DFT results

At the r2SCAN level, Y2Pd6B (Fm-3m) shows an Im ε_inter at ħω = 3 eV of 16 and an Im ε_inter at ħω = 5 eV of 8.5.

According to r2SCAN, VPt (P4/mmm) has an Im ε_inter at ħω = 3 eV of 23 and an Im ε_inter at ħω = 5 eV of 9.2.

At the r2SCAN level, InNbS2 (P-6m2) shows an Im ε_inter at ħω = 3 eV of 11 and an Im ε_inter at ħω = 5 eV of 12.

At the r2SCAN level, GeNi8Sc3 (R3m, no. 160) shows an Im ε_inter at ħω = 3 eV of 14 and an Im ε_inter at ħω = 5 eV of 8.7.

According to r2SCAN, Ag5EuIn (Pnma, no. 62) has an Im ε_inter at ħω = 3 eV of 5.5 and an Im ε_inter at ħω = 5 eV of 4.0.

According to r2SCAN, Au6Ca5Sr (Cmmm, no. 65) has an Im ε_inter at ħω = 0.5 eV of 13, an Im ε_inter at ħω = 0.75 eV of 5.0, an Im ε_inter at ħω = 1 eV of 3.6, an Im ε_inter at ħω = 1.25 eV of 3.3, an Im ε_inter at ħω = 1.5 eV of 3.2 and an Im ε_inter at ħω = 2 eV of 3.5.

At the r2SCAN level, Ga4PdRh2Sr (R-3m, no. 166) shows an Im ε_inter at ħω = 3 eV of 7.4 and an Im ε_inter at ħω = 5 eV of 5.6.

According to r2SCAN, AsHoSe (Pnma, no. 62) has an Im ε_inter at ħω = 0.5 eV of 19, an Im ε_inter at ħω = 0.75 eV of 24, an Im ε_inter at ħω = 1 eV of 16, an Im ε_inter at ħω = 1.25 eV of 19, an Im ε_inter at ħω = 1.5 eV of 18 and an Im ε_inter at ħω = 2 eV of 15.

At the r2SCAN level, MgNiY2 (P4/mmm, no. 123) shows an Im ε_inter at ħω = 3 eV of 8.6 and an Im ε_inter at ħω = 5 eV of 6.2.

According to r2SCAN, InLaRu (C2/m, no. 12) has an Im ε_inter at ħω = 0.5 eV of 63, an Im ε_inter at ħω = 0.75 eV of 52, an Im ε_inter at ħω = 1 eV of 33, an Im ε_inter at ħω = 1.25 eV of 23, an Im ε_inter at ħω = 1.5 eV of 16 and an Im ε_inter at ħω = 2 eV of 18.

According to r2SCAN, hexagonal Cu5Yb (P6/mmm, no. 191) has an Im ε_inter at ħω = 0.5 eV of 133, an Im ε_inter at ħω = 0.75 eV of 57, an Im ε_inter at ħω = 1 eV of 31, an Im ε_inter at ħω = 1.25 eV of 24, an Im ε_inter at ħω = 1.5 eV of 16 and an Im ε_inter at ħω = 2 eV of 9.7.

According to r2SCAN, AuAs3 (Pmm2) has an Im ε_inter at ħω = 3 eV of 17 and an Im ε_inter at ħω = 5 eV of 5.4.